Simulation summary

α-Ge, complex of O at an interstitial site and a substitutional C atom (Oᵢ–C_{Ge}), most favourable atomic arrangement for each defect charge / r2SCAN / P_min (q = 0), lowest principal value of the elastic dipole tensor Pij (P > 0 for expansion) -10.1 eV / intermediate eigenvalue of the elastic dipole tensor in charge state 0 (positive for lattice expansion) -9.6 eV / largest principal value of the elastic dipole tensor in charge state 0 (positive for lattice expansion) 0.8 eV
C₂H₂/TiN(100) with mixed N/Ti termination / optB88-vdW//rev-vdW-DF2 (remark: the same calculation in rev-vdW-DF2 missed its lab check) / adsorption energy E_ads (negative = bound) -0.67 eV / formation energy w.r.t. CH₄(g) + H₂(g) 3.76 eV
amorphous InGaZnO4 of low density (4.75 g/cm³), O atom (bonded to 1 In and 2 Ga; 1.83 Å from the defect) at an O vacancy (charge +2; the missing O was bonded to 2 In and 1 Ga; nearest metals Ga at 1.7 Å, In at 2.5 Å, In at 2.7 Å, Zn at 3.1 Å and In at 3.4 Å) / r2SCAN (remark: such values missed their lab check; a learned potential made the glass) / ¹⁷O NMR quadrupolar coupling parameter C_Q 5.77 MHz / asymmetry ηQ of the quadrupole coupling tensor 0.75
bulk polar orthorhombic (Pmn21) HfO2 / PBEsol on r2SCAN+rVV10 geometries (remark: not checked against measurements) / E_rel (reference: bulk monoclinic P21/c) 115.1 meV per cation
gaseous MnI3, name: manganese triiodide / ωB97M-V//ωB97X-D3(BJ) (remark: spin-contaminated; lacks the spin-orbit correction) / energy change of the cation on relaxation from the neutral geometry (with rearrangement) -0.66 eV
non-crystalline In-Zn oxide of metal composition In:Zn = 5:1, Zn atom (neighbours O at 1.92, 1.93 and 1.95 Å; nearest metal In at 2.92 Å; 2.06 Å from the defect) at an O vacancy (charge +1; the missing O was bonded to 1 In and 2 Zn; nearest metals In at 1.7 Å, Zn at 2.1 Å, Zn at 2.7 Å, In at 3.6 Å and In at 3.6 Å) / LAK on r2SCAN geometries (remark: not checked against measurements; a learned potential made the glass; the isotropic part lacks core polarization; this form is never the stable one in HSE06) / zinc-67 isotropic hyperfine constant 22.5 MHz / principal ⁶⁷Zn hyperfine coupling constant of smallest magnitude 13.1 MHz / ⁶⁷Zn hyperfine tensor eigenvalue of second-largest magnitude 17.3 MHz / ⁶⁷Zn hyperfine principal value (largest in magnitude) 37.0 MHz
isolated neutral Sc–Cr atom pair, for the lowest-energy unrestricted determinant found / scalar-relativistic Hartree-Fock (remark: unlike r2SCAN's) / net number of unpaired spins at a separation of 1.1 Å 3 / net number of unpaired spins at a separation of 1.2 Å 3 / net number of unpaired spins at a separation of 1.3 Å 3 / net number of unpaired spins at a separation of 2 Å 5
gaseous CCl2I, name: dichloroiodomethyl radical / r2SCAN-D4//ωB97X-D3(BJ) (remark: not checked against measurements) / ionisation energy (vertical) 8.05 eV / EA_v 0.76 eV / electron affinity (adiabatic) 2.11 eV / vertical detachment energy of the anion 2.98 eV
Ir-Ir contact between fcc (111) faces with interfacial C at 6.9 at/nm², written bottom/top, close-packed rows ∥, the two leads aligned with each other / r2SCAN (remark: this method missed its lab check; an idealized interface) / work of separation at the weakest cut 3.53 J/m^2
non-crystalline In-Ga oxide of metal composition In:Ga = 1:1, In atom (bonded to 5 O; to 6 O without the defect; 2.44 Å from the defect) at an O vacancy (charge +2; the missing O was bonded to 3 In; nearest metals In at 1.9 Å, In at 2.3 Å, In at 2.4 Å, In at 3.1 Å and Ga at 3.2 Å) / r2SCAN (remark: not checked against measurements; a learned potential made the glass; without the cell's charged background, about 0.2 eV higher per unit of positive charge; with the core hole its sign may differ) / initial-state chemical shift of the In 1s binding energy from its mean in the defect-free film 0.05 eV / In 1s BE shift (initial state only, same atom, defective minus pristine) 0.41 eV
β-Si3N4(0001) with 6.0 NH2 and 6.0 NH per nm², reaction N-H* + HfCp(NMe2)3 → N-Hf(NMe2)3* + CpH (first ligand exchange), 1.50 nm² cell / ωB97M-V//r2SCAN+rVV10 (remark: r2SCAN+rVV10 missed its lab check on barriers; a higher saddle may lie on the way) / barrier height referenced to the adsorbed state 2.34 eV / relative energy of the transition state (zero = separated reactants) 1.48 eV / reverse activation energy from the adsorbed products 1.57 eV / energetic span δE, max(Ej − Ei) with state j after state i, desorption included 2.34 eV
α-cristobalite SiO₂ (101) with silanol number αOH = 4.9 nm⁻² (single silanols), Si atom (in C2H7OSi; bonded to O and 2 C, and to O of the surface) of the adsorbed product of the step O-SiMe2(NMe2)* + H2O → O-SiMe2(OH)* + HNMe2 (earlier: SiMe2(NMe2)2 binds at O-H and loses NMe2 as HNMe2), θ = 0.61 nm⁻² / HSE06 ΔSCF on r2SCAN+rVV10 geometries (remark: not checked against measurements; the product may have lower forms) / ΔBE(Si 2p3/2) relative to Si bound to 2 N and 2 C in BDMADMS vapor 1.31 eV
hydrogenated amorphous SiCN with 21 atomic percent hydrogen (simulated as Si₄₆N₃₂C₂₆H₂₈), one CH4 molecule / PBE0-D3(BJ) on r2SCAN+rVV10 geometries (remark: not checked against measurements; the glass is a bond-switching model; for the intact gas, which may also react with the glass) / activation energy for permeation, from the gas phase to the top of the easiest path through the glass (median of 5 cells) 2.63 eV
aqueous oxidation of the Si-Si bond of Si(BH3⁻)(SiH3)(OH)-SiH3 (a cluster model of silicon with boron) by H2O2, 3 additional explicit water molecules, 1 M etchant, single-step oxidation / ωB97M-V/C-PCM//B3LYP-D4 (remark: this method missed its lab check; the change with temperature is unreliable) / lg(k/s⁻¹) per bond from Eyring theory at 80 °C and c(etchant) = 1 mol/L -7.0
Si-O bond breaking by H2O in the water-solvated SiF₃-OSi(OH)₂F cluster model of SiO₂, in pure water, 3 extra waters treated explicitly, associative pathway other than the most favorable one found / ωB97M-V/C-PCM//B3LYP-D4 (remark: this method missed its lab check) / free energy of activation ΔG_act (25 °C, max. rise from reactants or any prior minimum) 34.5 kJ/mol
3C-SiC (space group F-43m), Au on the C site (Au_{C}), defect charge +3, carrier-phonon scattering not included / r2SCAN + T-matrix and Boltzmann transport (remark: this method missed its lab check on dopants that give free carriers; the defect's scattering is probably a little low; rough, as it's largely extrapolated to long waves) / κL at 300 K with 1 × 10²¹ defects/cm³ 38.2 W/(m·K)
NiSi (space group Pnma), freestanding 1.79-nm-thick (100)-oriented thin film, [001] transport at 300 K, 28 atomic layers, two Si-terminated surfaces with an as-cut outer Si–Ni interlayer distance of 0.87 Å / RPBE on rescaled r2SCAN geometries (remark: not checked against measurements) / ballistic-limit G/W 9.41 G₀/nm / ballistic conductance per unit cross-sectional area 0.401 ×10¹⁵ S/m² / Sharvin conductance per unit area relative to the bulk value 0.819 / electrical conductivity normalized to the bulk value for the same constant relaxation time 0.383
ZB InP, complex of H at an interstitial site and a vacant In site (Hᵢ–Va_{In}), charge -2, C3v symmetry, local vibrational mode: the 3rd highest of 3, mostly of atoms other than the defect's H, in a phonon gap / r2SCAN / fraction of the mode's kinetic energy on a P atom 1.42 Å from the defect's H atom 0.65 / squared amplitude of the normalised mass-weighted eigenvector on a nearby In atom (highest value among 3 such atoms) 0.09 / mode kinetic energy fraction on the 2nd-largest contributor of 3 nearby In atoms 0.09 / modal KE fraction (nearby In, 3rd highest value of 3) 0.09 / fractional contribution of the defect's hydrogen atom to the kinetic energy of the mode 0.02
amorphous In-Zn oxide (In:Zn = 1:1), In atom (bonded to 5 O at 2.01 to 2.35 Å), defect-free, quenched sample 2 / r2SCAN (remark: such values missed their lab check, which had only other elements; a learned potential made the glass; the sign means little, as η is near 1) / ¹¹⁵In quadrupolar coupling constant C_Q 232 MHz / asymmetry ηQ of the quadrupole coupling tensor 0.92
gas-phase reaction of Nb(N(CH₃)₂)5 with SiH₄ to form Nb(N(CH₃)₂)4(SiH₃) and HN(CH₃)₂ / ωB97M-V//ωB97X-D3(BJ) (remark: not checked against measurements) / molar reaction enthalpy ΔrH at T = 298 K 51.9 kJ/mol / free enthalpy of reaction ΔrG at 100 °C and 1 bar 33.2 kJ/mol / free enthalpy of reaction ΔrG at 200 °C and 1 bar 28.6 kJ/mol / free enthalpy of reaction ΔrG at 300 °C and 1 bar 24.0 kJ/mol / free enthalpy of reaction ΔrG at 400 °C and 1 bar 19.6 kJ/mol
single Ru atom on freestanding pristine monolayer 1T-SnS₂ / rev-vdW-DF2 on r2SCAN+rVV10 geometries (remark: not checked against measurements; assumes that the spin changes freely) / activation energy for penetration of the sheet from the site where it lands 2.04 eV
the reaction Mo(CH3)Cl* → Mo(CH3)* + Cl* on Mo(321) / optB88-vdW//rev-vdW-DF2 (remark: this method puts whole depositions too far uphill) / ΔE_rxn (species adsorbed separately) -0.30 eV
one Mg atom on free-standing graphene with a six-atom hole (one ring) whose 6 rim atoms are replaced by O / r2SCAN+rVV10 (remark: this method missed its lab check) / binding energy at the global-minimum site with respect to the free atom, positive if bound 0.17 eV / transition-state energy for penetration relative to the free atom 0.09 eV / energy change on moving one Mg atom from the bulk to its most stable site 1.64 eV / energy of the penetration transition state referenced to bulk Mg 1.91 eV / relative energy of the deepest site (zero: adatom on pristine sheet) -0.03 eV / relative energy of the pass-through transition state (zero: adatom on pristine sheet) 0.24 eV
MoI₄ + SiCl₃ → MoI₃ + SiCl₃I reaction with all species adsorbed on Si-terminated Mo₃Si(110) / rev-vdW-DF2 / dTS(Mo-I), breaking bond 3.34 Å / I–Si distance in the transition state, forming bond 4.04 Å / abs(ν_imag) at the TS, rigid slab 29 1/cm / q_Bader(ads) at the TS -1.26 e / ΔZPE‡ (forward) -0.01 eV
H-transfer step from adsorbed HCOOH to the Rh(211) surface, HCOOH* → HCOO* + H* / rev-vdW-DF2 / dTS(O-H), breaking bond 1.40 Å / abs(ν_imag) at the TS, rigid slab 788 1/cm / q_Bader(ads) at the TS -0.30 e / ΔZPE‡ (forward) -0.20 eV
wurtzite-structure AlN containing 12.5 at.% lithium and 12.5 at.% phosphorus relative to total cations, fully relaxed Al₃₆Li₆P₆N₄₈ supercell, one special quasi-random structure / r2SCAN+rVV10 / static dielectric constant perpendicular to c at fixed strain 9.36 / static k value along c at fixed strain 11.04
gas-phase dissociative electron attachment e⁻ + WO2(OEt)2 → WO2(OEt) + OEt⁻ / PBE0-D3(BJ)//ωB97X-D3(BJ) (remark: not checked against measurements) / Eth (thermochemical, 0 K) 3.02 eV
loss of one I atom from adsorbed SiF₂I to the surface, forming SiF₂* and I*, on Si-terminated NbSi₂(10-12) / RPBE//rev-vdW-DF2 / reaction barrier measured from the adsorbed reactant 0.13 eV
an adlayer of RuCp on Ru(10-15), 1.35 nm² cell / r2SCAN+rVV10//rev-vdW-DF2 (remark: not checked against measurements; a forced packing, past saturation) / mean reaction energy per adsorbate for forming the adlayer from Ru(s), CH₄(g) and H₂(g), at 5.2 nm⁻² 6.05 eV
Si dangling bond (backed by three O) with added Cl near the interface of nitrided SiO2 on Si(001), in the amorphous SiO₂, 5.9 Å away from interface 1 / r2SCAN (remark: one site in one model; the site was built around H, so may be tight; a lower structure may be missing; not checked against measurements) / ΔE_rxn for passivation (ref. molecular Cl₂, EF at Si midgap, neg. = exothermic) -2.54 eV / energy of passivation by HCl with elimination of 1/2 H₂ (EF midway between the Si VBM and CBM, negative if exothermic) -1.58 eV
wurtzite ZnO (space group P63mc), Ca on Zn's site, with the pure elements as reservoirs / rev-vdW-DF2 with HSE06 band edges (remark: not checked against measurements) / midgap formation energy -2.55 eV / ground-state defect charge for EF − EV = Eg/2 0.00 e
the reaction AlH2I* → AlHI* + H* on Al/Co-terminated CoAl(110) / r2SCAN+rVV10//rev-vdW-DF2 (remark: this method puts whole depositions too far uphill; the slab's lower magnetic state isn't used) / ΔE_rxn (species adsorbed separately) -0.19 eV